First-principles data

When RaSr2Cd6As6 [P-31m, no. 162] is calculated with TASK, the hole effective mass mh* harmonically averaged over directions is 0.184 mₑ.
We ran DFT (r2SCAN) on the (001) facet of Pd5Al2 [C2/c, no. 15] (3.6 Å thick) and found that its γ_surf is 1.67 J/m^2.
When a (100) film of AuIn3 (about 10 Å thick, with Sn for the outermost In) is calculated with DFT (PBEsol), the WF is 4.29 eV.
When the (110) surface of TaMn2Ge [Fm-3m] (6.2 Å film) is calculated with DFT (PBEsol), the calculated bandgap energy is 0.00 eV.
When a sheet of NbS3-I [P-1] (1 layer) is calculated with HSE06+D3, the average distance from each atom to its closest neighbor is 2.230 Å, the out-of-plane distance between the outermost atoms is 6.185 Å, the lattice parameter a is 4.959 Å and the unit-cell parameter b is 6.679 Å.
When Si_Al in RuCu3Al4 [P4/mmm, no. 123] (substitution level 1/16) is calculated with DFT (r2SCAN), the lattice parameter a is 4.160 Å, the c is 5.974 Å, the mean distance between the dopant and its 8 nearest neighbours is 2.509 Å and the relative change in volume per atom is -0.386 %.
We ran hybrid DFT (HSE06) on Mg_Ni in ε-nickel nitride (substitution level 1/18) and found that its N(E) within ~0.4 eV of EF is 0.313 states/eV per atom.
We ran DFT (r2SCAN) on B substituting for N (next to 3 Hf and 3 Zr) in HfZrNbN2 [R3m] (25% B) and found that its lattice parameter a is 3.228 Å, its c is 23.33 Å, its mean distance between the dopant and its 6 nearest neighbours is 2.345 Å and its relative change in volume per atom is 3.841 %.